| compound | space group | system | theory | result |
|---|---|---|---|---|
| LaFe2Si2 (001) | I4/mmm | top layer La, then Si | r²SCAN | work function 2.21 eV |
| SrGeO3 | P-1 | neutral vacancy on the Sr sublattice (V(Sr)), 2i site at (0.42, 0.84, 0.99), Sr-rich conditions | r²SCAN | formation energy 10.97 eV |
| TaNb2C3 | C2/m | - | r²SCAN | states at Fermi level with spin-orbit coupling 0.32 per eV per atom; cohesive energy with spin-orbit coupling 7.83 eV/atom |
| SnSe0.375Te0.625 | Pnma | statistically disordered mixed crystal | HSE06 | calculated band gap 0.83 eV |